Calculated properties

Calculations on MoBr4 on Mo/N-terminated β-Mo2N(001) with rev-vdW-DF2 yield a ΔZPE_ads of 0.03 eV, a Bader net charge Q_ads of -1.12 e, a ΔΦ_ads at an area of 1.08 nm² per adsorbate of 0.51 eV and a wavenumber of the stiffest harmonic adsorbate mode of 238 cm^-1.

Calculations on chlorine adatom on the aluminum-terminated Al3Ti(110) surface with rev-vdW-DF2 yield a ΔZPE_ads of 0.02 eV, a Bader net charge Q_ads of -0.88 e, a ΔΦ_ads at an area of 1.4 nm² per adsorbate of 0.13 eV and a wavenumber of the stiffest harmonic adsorbate mode of 223 cm^-1.